Calculated properties

SiMe3Cl adsorbed on fluorinated bixbyite Y2O3(111), with 9.3 F per nm², associative (non-dissociative) adsorption at 0.52 nm⁻² | r2SCAN+rVV10 (remark: one of several forms of this termination; at best metastable, as a reacted form is lower in r2SCAN+rVV10) | deformation energy of the substrate 0.08 eV | adsorbate preparation energy 0.09 eV | interaction term of the adsorption energy, with adsorbate and surface in their deformed geometries -0.79 eV | change in nonlocal dispersion energy on adsorption -0.31 eV